Calculated properties

compound, symmetry, case, theory, result
KLiTa2O6, R3, -, GGA-PBEsol, static k value 12.8
tetragonal GeSi2, "I-4m2, tetragonal", under uniaxial strain of +1% in the [001] direction, HSE06@PBE, calculated lowest direct band-gap energy E_dir 1.287 eV